With r²SCAN+rVV10, we obtain for the reaction [C7H5O]* + Ru(tmm)(CO)3 → [C7H5O]Ru(tmm)(CO)2* + CO (Ru(tmm)(CO)3 = tricarbonyl(trimethylenemethane)ruthenium) at a full inhibitor layer of benzaldehyde (bound by benzaldehyde → C7H5O* + ½ H2; 2.5 per nm²) on bare Ru(0001) (1.57 nm² cell) (remark: not checked against measurements) a reaction energy from the separated reactants to the adsorbed products of 0.52 eV and an overall energy change of reaction from isolated reactants to isolated products of 0.72 eV. With rev-vdW-DF2//r²SCAN+rVV10, we obtain for the reaction SiH2* → SiH* + H* (decomposition of an adsorbed fragment; the group's H moves to a surface Si atom that is two bonds from its site) bridging the two atoms of one dimer (Ge and Ge) on clean Si(001)-(2×1) apart from the reaction site (2.36 nm² slab cell) (remark: not checked against measurements; the path was followed in a higher electronic state) a reaction energy ΔE of 0.06 eV. Calculations on an O vacancy in amorphous In-Ga-Zn oxide (In:Ga:Zn = 5:1:3) (168-atom sample no. 2) with HSE06 (relaxed in HSE06) + transition-state theory with r²SCAN prefactors (remark: a learned potential made the glass; not checked against measurements; the highest saddle's energy is only estimated; corrected for the glass's own relaxation) yield an effective activation energy of defect diffusion, charge state +2, 100 to 400 °C of 1.17 eV and a base-10 logarithm of the diffusivity prefactor D0 in cm²/s in the +2 charge state, 100–400 °C of -2.1. With HSE06, we obtain for interstitial Li in Si2CN4 (Aea2) (with the pure elements as reservoirs) (remark: a lower state may be missing; not checked against measurements) a formation energy with the Fermi level at midgap of -0.81 eV, a favoured charge state with the Fermi energy at the middle of the band gap of 1 e and a defect formation energy of the +1 charge state for EF at the valence band edge of -3.71 eV. Calculations on interstitial H next to Cl at the O position (Hᵢ–Cl_O) in monoclinic zirconia (energetically preferred configuration in each charge state) with DD-r²SCAN (remark: not checked against measurements) yield a lowest eigenvalue of the elastic dipole tensor in charge state +2, with the Fermi level at the VBM (positive for lattice expansion) of -1.4 eV, an intermediate principal value of the elastic dipole tensor (positive = expansive) for charge state +2, Fermi level at the VBM of 5.7 eV and a P_max(q = +2, EF = E_VBM), largest eigenvalue of the elastic dipole tensor (positive = expansion) of 22.2 eV. With RPBE, we obtain for a Ta-site vacancy (V_Ta) in θ-tantalum nitride (No. 187) (remark: not checked against measurements) a relaxation volume ΔV_rel of -3.6 Å3, a ΔM_tot (defective minus pristine cell) of 1.2 μB, a dE_f/dε for biaxial strain in the (001) plane, tension positive of -34 meV/% and a ∂E_form/∂ε for [100] uniaxial loading with free lateral relaxation, tensile strain positive of -12 meV/%. With r2SCAN, we obtain for polar orthorhombic (Pca21) HfO₂ with Sc on 12.5% of the cation sites and F on 6.25% of the anion sites (zero stress, single Hf₂₈Sc₄O₆₀F₄ SQS, homogeneous polarization switching via the tetragonal phase) (remark: the same calculation in r2SCAN+rVV10 missed its lab check; the tetragonal structure is distorted; real films switch at far lower fields) an intrinsic coercive field from max. dE/dP along the path, forward switching of 22.2 MV/cm and an intrinsic coercive field from max. dE/dP along the path, backward switching of 18.0 MV/cm. With r²SCAN+rVV10, we obtain for a single Mo atom adsorbed on Pd(100) (remark: this method missed its lab check on metal adatoms; the adatom is metastable, as it's lower once it enters or rearranges the surface; functionals disagree on its spin; the slab's magnetism may be an artefact) an atomic adsorption energy with respect to the isolated atom (negative means binding) of -4.578 eV. With HSE06, we obtain for a substitutional Tc impurity (Tc_Si) in diamond cubic silicon (No. 227) (energetically preferred configuration in each charge state) a ΔV_rel (q = -1, EF = EV) of -0.4 Å3, a relaxation volume in charge state -1 with the Fermi level at the conduction band minimum of 2.4 Å3, a slope of defect formation energy vs. (001) biaxial tensile strain, charge state -1, Fermi level at VBM of 3 meV/% and a strain derivative of the defect formation energy under uniaxial tension along [110], charge state -1, Fermi level at the VBM of 1 meV/%. Calculations on the N + Ne system (two neutral atoms in free space) (lowest-energy state found, with respect to the isolated atoms) with scalar-relativistic Hartree-Fock (remark: not checked against measurements) yield an interatomic potential at 2.2 Å of 0.338 eV, an interatomic potential at 2.4 Å of 0.156 eV and an interatomic potential at 2.6 Å of 0.071 eV. With CCSD(T)//PBE0-D3(BJ), we obtain for the gas-phase reaction In(NMe2) → InH + MeN=CH2 (remark: not checked against measurements; the saddle lies below the separated products) a single-step enthalpy barrier at 298 K of 133.8 kJ mol⁻¹. With HSE06, we obtain for Al,Gd-codoped m-ZrO₂ (P21/c), 6.25% Al and 6.25% Gd per cation site, compensating V_O on 3.12% of O sites (zero stress, one Zr₂₈Al₂Gd₂O₆₂ special quasirandom structure (SQS)) a one third of the trace of the static dielectric tensor at fixed strain of 19.1, a lowest principal clamped static permittivity ε^S of 16.7, a middle principal static relative permittivity at fixed strain of 19.5 and a maximum principal value of the clamped static dielectric tensor (constant strain) of 21.1. Calculations on an O atom (bonded to 1 In and 2 Zn at 1.87 to 2.10 Å) in amorphous oxide with a metal composition of In:Ga:Zn = 2:2:1 (pristine structure from quench run 7) with r²SCAN with semicore states (remark: such values missed their lab check; a learned potential made the glass) yield a C_Q (e²qQ/h) of ¹⁷O of 4.89 MHz. With ωB97M-V//r²SCAN+rVV10, we obtain for the reaction Ru(tmm)(CO)3 → Ru(tmm)(CO)2* + CO (Ru(tmm)(CO)3 = tricarbonyl(trimethylenemethane)ruthenium) at a full inhibitor layer of 2,2,6,6-tetramethyl-3,5-heptanedione (enol) (bound by Hthd + OH* → C11H19O2* + H2O; 1.4 per nm²) on amorphous SiO₂ with 4.1 OH per 100 Å² of surface (lateral cell area: 1.45 nm²) (remark: not checked against measurements; an unconfirmed saddle; one patch of a glass that a learned potential made; the reference layer relaxed to a lower form; the slab has a lower form) an ETS − E(separated reactants) of 1.29 eV, a reaction barrier from the adsorbed state of 1.89 eV and an ETS(inhibited) − ETS(uninhibited), each at its best site of 0.45 eV. With r2SCAN, we obtain for In-Hf-O in the amorphous phase, cation composition In:Hf = 5:1 (remark: a learned potential made the glass; not checked against measurements) an In coordination number distribution, CN = 4 of 0 %, an In coordination number distribution, CN = 5 of 33 %, an In coordination number distribution, CN = 6 of 64 % and an In coordination number distribution, CN = 7 of 3 %. Calculations on full-Heusler LiPd₂Ge with RPBE + Boltzmann transport with electron-phonon scattering (remark: the same calculation in r2SCAN missed its lab check on Hall coefficients for a constant mean free path; the lattice has imaginary phonons at 295 K in one or more functionals) yield a normal Hall coefficient at 295 K (low field, negative for n-type conduction) of 0.484 ×10⁻¹⁰ m³/C and a phonon-limited μH(295 K) of 2.8 cm2/V·s. With rev-vdW-DF2, we obtain for the reaction SiCl* + H* → HCl* + Si* on Si-terminated NbSi2(10-12) (remark: this method missed its lab check) an activation barrier with respect to the separately adsorbed reactants of 1.86 eV. Calculations on the Zr + Os system (two neutral atoms in free space) (lowest state identified, atoms colliding head-on, vs. initial relative kinetic energy) with scalar-relativistic MP2 (remark: not checked against measurements; less sure, as one determinant describes the pair poorly) yield a closest-approach distance at 1000 eV of 0.711 angstrom. With LAK + Boltzmann transport with a constant relaxation time, we obtain for tetragonal lanthanum nickel borocarbide (No. 139) (at the r2SCAN equilibrium geometry) (remark: the same calculation in r2SCAN missed its lab check on Hall coefficients for a constant mean free path; a component's sign depends on the scattering that is assumed) a 295 K ordinary Hall coeff. (low field, B along a, − for electrons, + for holes) of -0.998 ×10⁻¹⁰ m³/C, a RH (ordinary, B → 0, B ∥ c, T = 295 K, negative if electron-like) of -0.417 ×10⁻¹⁰ m³/C and a directionally averaged low-field Hall coefficient R0 at T = 295 K of -0.804 ×10⁻¹⁰ m³/C. With r2SCAN, we obtain for an O atom (bonded to 3 Ga at 1.87 to 1.89 Å) in amorphous oxide with a metal composition of In:Ga:Zn = 3:1:2 (pristine structure from quench run 7) (remark: such values missed their lab check; a learned potential made the glass) a C_Q (e²qQ/h) of ¹⁷O of 5.31 MHz and an electric field gradient asymmetry parameter of 0.18. With r2SCAN, we obtain for interstitial Ti (Tiᵢ) in monoclinic ordered Sc₀.₁₂₅Al₀.₈₇₅N (No. 8) (alloy with ordered site occupancies) a Bader charge of the Ti atom in charge state +4 of 1.98 e, a Bader charge of the Ti atom in charge state +3 of 1.65 e, a Bader charge of the Ti atom in charge state +2 of 1.30 e, a Bader charge of the Ti atom in charge state +1 of 0.90 e, a Bader charge of the Ti atom in charge state -1 of 0.83 e and a Bader charge of the Ti atom in charge state -3 of 0.52 e. Calculations on wurtzite GaN containing 8.33 at.% boron relative to total cations ((0001) film, -2% biaxial strain, one Ga₄₄B₄N₄₈ SQS, lowest-barrier unconstrained switching path found, 48 f.u.) with r²SCAN+rVV10 (remark: not checked against measurements) yield a transition-state energy for polarization switching, relative to the initial polar state of 125.7 meV per formula unit. Calculations on the Ru_Cu–Cl_Cu defect pair in cubic copper (No. 225) (supercell of 108 sites, pair distance 4.49 Å, ideal sites 4.37 Å apart, 2 shared host neighbours) with r2SCAN yield a relaxation volume difference ΔΩ_rel (pair minus sum of isolated defects) of -0.1 Å3, a maximum displacement d_max of the host atoms of 0.10 angstrom, a partial charge on ruthenium from Bader analysis of -0.25 e, a minimum Ru-Cu distance of 2.54 angstrom, a Ru off-site displacement of 0.01 angstrom and a partial charge on chlorine from Bader analysis of -0.61 e. Calculations on an In atom (neighbours O at 2.05, 2.06, 2.08 and 2.08 Å; nearest metal Zn at 3.00 Å; 2.4 Å from the defect) at an O vacancy (charge +2; the missing O was bonded to 1 In and 2 Zn; nearest metals Zn at 1.9 Å, Zn at 2.3 Å, In at 2.4 Å, Zn at 3.3 Å and In at 3.3 Å) in amorphous phase of InGaZnO₄ (270 K/ps quench) with LAK ΔSCF on r²SCAN geometries (remark: not checked against measurements; a learned potential made the glass; without the cell's charged background, about 0.2 eV higher per unit of positive charge) yield an EB(In 3d) − ⟨EB(In 3d, defect-free film)⟩ of 0.77 eV.